First-principles data

According to GGA-PBEsol, vanadium on the Ti site in Ge2 Si2 Ti1 W1 [F222, no. 22] (25% V) has a density of states within about 0.4 eV of the Fermi level of 0.416 states/eV per atom.